DFT results

Compound	Space group	Functional	Arithmetic mean of the Voigt and Reuss shear moduli [GPa]	Aggregate Young's modulus Y (VRH) [GPa]	C11 [GPa]	C12 [GPa]	C13 [GPa]	C33 [GPa]
CrW4Nb5	P4/mmm	SevenNet-l3i5 (machine-learned potential)	48.36	136.0	316.6	207.1	206.7	301.0